First-principles data

Mo(110), with half a layer of O in threefold hollows (2×1), band of the antisymmetric C-H stretch of CH3 bonded to Si (6 modes per cell) at the reacting site after the step SiMe3(NMe2) → SiMe3* + NMe2*, 1.1 nm² cell by rev-vdW-DF2 (remark: such values missed their lab check in r2SCAN+rVV10; the product may have lower forms) → intensity-weighted band centre (harmonic) 3000 cm^-1
rutile GeO2, germanium-site zinc, 0 charge state, spin-1, near-Cs symmetry by r2SCAN on HSE06 geometries → total germanium spin population -0.06 electrons, total oxygen spin population 1.90 electrons, total zinc spin population 0.17 electrons